Computed values

With ωB97M-V//ωB97X-D3(BJ), we obtain for the gas-phase dissociative electron attachment e⁻ + H2CN → HCN + H⁻ (parent molecule: methaniminyl radical) (remark: not checked against measurements) a thermochemical threshold energy at 0 K of 0.38 eV. With PBE0-D3(BJ)//ωB97X-D3(BJ), we obtain for the gas-phase ion-pair dissociation e⁻ + PtF6 → PtF5⁺ + F⁻ + e⁻ (remark: not checked against measurements) a thermochemical threshold energy at 0 K of 11.85 eV. Calculations on the electron-impact fragmentation of C2F3I gas into the positive ion CFI⁺ and the negative ion CF2⁻ (parent molecule: trifluoroiodoethylene) with PBE0-D3(BJ)//ωB97X-D3(BJ) (remark: not checked against measurements) yield a thermochemical threshold energy at 0 K of 12.84 eV. Calculations on the gas-phase ion-pair formation e⁻ + CF3NO → CF2NO⁺ (much stretched) + F⁻ + e⁻ (parent molecule: trifluoronitrosomethane) with CCSD(T)//ωB97X-D3(BJ) (remark: not checked against measurements; a ground state's spin is unsure; DFT may falsely share the charge between the ion's pieces) yield a thermochemical threshold energy at 0 K of 10.57 eV. Calculations on the gas-phase dissociative ionization e⁻ + SnCl3(NHtBu) → SnCl3 + NHtBu⁺ (rearranged) + 2 e⁻ with r2SCAN-D4//ωB97X-D3(BJ) (remark: not checked against measurements) yield a thermochemical threshold energy at 0 K of 7.62 eV. With r2SCAN-D4//ωB97X-D3(BJ), we obtain for CF3⁻ formation from Al(CF3)3 by gas-phase DEA with loss of neutral Al(CF3)2 (remark: not checked against measurements) a thermochemical threshold energy at 0 K of 1.39 eV. With r2SCAN-D4//ωB97X-D3(BJ), we obtain for the gas-phase dissociative ionization e⁻ + Mo(CO)3(CNMe) → Mo(CO)2(CNMe) + CO⁺ + 2 e⁻ (CNMe: methyl isocyanide) (remark: not checked against measurements) a thermochemical threshold energy at 0 K of 15.84 eV. With PBE0-D3(BJ)//ωB97X-D3(BJ), we obtain for the reaction HOBr(g) + e⁻ → OH(g) + Br⁻(g) (remark: not checked against measurements) a thermochemical threshold energy at 0 K of -1.22 eV. With PBE0-D3(BJ)//ωB97X-D3(BJ), we obtain for the electron-induced ion-pair dissociation of gaseous MoCl(CO)2 into CO⁺ and MoCl(CO)⁻ (remark: not checked against measurements; a ground state's spin is unsure) a thermochemical threshold energy at 0 K of 13.97 eV. With r2SCAN-D4//ωB97X-D3(BJ), we obtain for the gas-phase electron-impact dissociative ionization e + AlH3(PH3) → AlH2(PH3)⁺ + H + 2e (remark: not checked against measurements) a thermochemical threshold energy at 0 K of 9.48 eV. Calculations on WSCl⁻ formation by electron attachment to gas-phase WSCl2 with loss of a neutral chlorine atom with CCSD(T)//ωB97X-D3(BJ) (remark: not checked against measurements; a ground state's spin is unsure) yield a thermochemical threshold energy at 0 K of 2.35 eV. Calculations on the gas-phase ion-pair dissociation e⁻ + BH2(OH) → BH(OH)⁺ + H⁻ + e⁻ with PBE0-D3(BJ)//ωB97X-D3(BJ) (remark: not checked against measurements) yield a thermochemical threshold energy at 0 K of 10.74 eV. With ωB97M-V//ωB97X-D3(BJ), we obtain for the gas-phase dissociative electron attachment e⁻ + SbH2(tBu) → SbH(tBu)⁻ + H (remark: not checked against measurements) a thermochemical threshold energy at 0 K of 1.58 eV. With PBE0-D3(BJ)//ωB97X-D3(BJ), we obtain for the gas-phase ion-pair formation e⁻ + AlCl2(OCH2CF3) → AlCl(OCH2CF3)⁺ (rearranged) + Cl⁻ + e⁻ (remark: not checked against measurements) a thermochemical threshold energy at 0 K of 8.19 eV. Calculations on the gas-phase dissociative ionization e⁻ + WO2(OEt)2 → WO(OEt)2 + O⁺ + 2 e⁻ with ωB97M-V//ωB97X-D3(BJ) (remark: not checked against measurements) yield a thermochemical threshold energy at 0 K of 20.53 eV. With PBE0-D3(BJ)//ωB97X-D3(BJ), we obtain for the gas-phase electron-impact dissociative ionization e + SeOBr → SeBr⁺ + O + 2e (remark: not checked against measurements) a thermochemical threshold energy at 0 K of 12.91 eV. With CCSD(T)//ωB97X-D3(BJ), we obtain for the gas-phase ion-pair formation e⁻ + AlMe2(NMe2) → AlMe2⁺ + NMe2⁻ + e⁻ (remark: not checked against measurements) a thermochemical threshold energy at 0 K of 9.81 eV. Calculations on the gas-phase dissociative ionization e⁻ + SiH3(Me-amd) → SiH3 + Me-amd⁺ (rearranged) + 2 e⁻ (Me-amd: N,N'-dimethylacetamidinato) with ωB97M-V//ωB97X-D3(BJ) (remark: not checked against measurements) yield a thermochemical threshold energy at 0 K of 12.13 eV. Calculations on the EI fragmentation Y(NH2)3 + e⁻ → [NH2]⁺ + Y(NH2)2 + 2e⁻ (gas phase) with PBE0-D3(BJ)//ωB97X-D3(BJ) (remark: not checked against measurements) yield a thermochemical threshold energy at 0 K of 15.11 eV. With PBE0-D3(BJ)//ωB97X-D3(BJ), we obtain for the gas-phase electron-impact dissociative ionization e + GaBr3(CO) → GaBr2(CO)⁺ + Br + 2e (remark: not checked against measurements) a thermochemical threshold energy at 0 K of 10.89 eV. Calculations on the gas-phase dissociative ionization e⁻ + Ti(NH2)2(NMe2) → Ti(NH2)(NMe2)⁺ + NH2 + 2 e⁻ with B2GP-PLYP-D3(BJ)//ωB97X-D3(BJ) (remark: not checked against measurements) yield a thermochemical threshold energy at 0 K of 10.08 eV. Calculations on the reaction GeH(NH2)2(g) + e⁻ → Ge(NH2)2(g) + H⁻(g) with r2SCAN-D4//ωB97X-D3(BJ) (remark: not checked against measurements) yield a thermochemical threshold energy at 0 K of 0.62 eV. With B2GP-PLYP-D3(BJ)//ωB97X-D3(BJ), we obtain for the reaction GeH2Cl2(g) + e⁻ → GeH2Cl(g) + Cl⁻(g) (remark: not checked against measurements) a thermochemical threshold energy at 0 K of 0.55 eV. Calculations on the gas-phase ion-pair formation e⁻ + SiMe(SiH3) → SiMe⁺ + SiH3⁻ + e⁻ with PBE0-D3(BJ)//ωB97X-D3(BJ) (remark: not checked against measurements) yield a thermochemical threshold energy at 0 K of 8.30 eV.